{"formula": "BiCSc4Si", "sg": "Cmcm", "xc": "r2SCAN meta-GGA", "second-order elastic constant C44 [GPa]": 32.6, "second-order elastic constant C55 [GPa]": 83.2, "second-order elastic constant C66 [GPa]": 31.7}
{"formula": "B2GeNbTa4", "sg": "I4/mcm", "xc": "r2SCAN meta-GGA", "second-order elastic constant C11 [GPa]": 479, "second-order elastic constant C12 [GPa]": 123, "second-order elastic constant C13 [GPa]": 144, "second-order elastic constant C33 [GPa]": 424, "second-order elastic constant C44 [GPa]": 178, "second-order elastic constant C66 [GPa]": 151}
{"formula": "Al3Cu2Mg2", "sg": "C2/m", "xc": "r2SCAN meta-GGA", "magnitude of the Cu quadrupole coupling constant [MHz]": 5.99, "highest pure quadrupole resonance frequency of copper [MHz]": 3.01}
{"formula": "Pd3Te2", "sg": "R32", "xc": "r2SCAN meta-GGA", "maximum ρλ over the transport axes [×10⁻¹⁶ Ω m²]": 22.7}
{"formula": "CoF6In", "sg": "P-1", "xc": "r2SCAN+U", "magnetic moment [μ_B/atom]": 0.00}
{"formula": "Ni2PdPt", "sg": "P4/mmm", "xc": "r2SCAN meta-GGA", "maximum ρλ over the transport axes [×10⁻¹⁶ Ω m²]": 6.10, "charge-current spin polarization Pj [%]": 14}
{"formula": "La2NiSn2", "sg": "C2/m", "xc": "r2SCAN meta-GGA", "V/N [Å3/atom]": 27.5}
{"formula": "Y5Ga2Bi2", "sg": "Cmce", "xc": "r2SCAN+rVV10", "remark": "metallic, and in good metals electrons carry most of the heat", "K/μ": 1.84, "P-wave velocity VP [km s⁻¹]": 4.06, "shear-wave speed cs [km s⁻¹]": 2.28, "average acoustic velocity [km s⁻¹]": 2.53, "characteristic Debye temperature Θ [K]": 251, "amorphous limit of the lattice thermal conductivity [W/m·K]": 0.53}